First-principles data

Crystal; Case; Functional; Remark; Result
gaseous P(OH)(OiPr)2; name: hydroxydiisopropoxyphosphine; B2GP-PLYP-D3(BJ)//ωB97X-D3(BJ); not checked against measurements; "vertical ionisation energy (VIE) 9.03 eV; adiabatic ionization energy 7.81 eV; AEA to a weakly bound anionic complex of fragments 0.11 eV; anion vertical detachment energy (anion consists of loosely bound fragments) 1.34 eV"
gaseous PdCl2(cod); name: dichloro(1,5-cyclooctadiene)palladium; PBE0-D3(BJ)//ωB97X-D3(BJ); not checked against measurements; "vertical ionisation energy (VIE) 8.79 eV; adiabatic ionization energy 8.38 eV; EA_vert 1.21 eV; AEA (anion rearranges) 1.86 eV; VDE (rearranged anion) 3.19 eV"
gaseous Nb(O)HEt2; name: diethylhydridooxoniobium; CCSD(T)//ωB97X-D3(BJ); not checked against measurements; "vertical ionisation energy (VIE) 8.88 eV; first adiabatic ionization energy (cation relaxes to a rearranged structure) 7.14 eV; AEA (anion rearranges) 0.73 eV; VDE (rearranged anion) 1.15 eV"
gaseous MnCp(CO)(PH3); name: carbonyl(cyclopentadienyl)(phosphine)manganese; ωB97M-V//ωB97X-D3(BJ); "not checked against measurements; a ground state's spin is unsure"; "vertical ionisation energy (VIE) 6.23 eV; adiabatic ionization energy 5.79 eV; EA (adiabatic) 0.48 eV"
gaseous InCl2(hmds); name: (bis(trimethylsilyl)amido)dichloroindium; r2SCAN-D4//ωB97X-D3(BJ); not checked against measurements; "vertical ionisation energy (VIE) 8.43 eV; adiabatic ionization energy 8.03 eV; EA_vert 0.41 eV; EA (adiabatic) 2.05 eV; anion VDE 3.17 eV"
gaseous ZnMe2(OMe2); name: (dimethyl ether)dimethylzinc; CCSD(T)//ωB97X-D3(BJ); not checked against measurements; "vertical ionisation energy (VIE) 8.83 eV; adiabatic ionization energy 7.95 eV"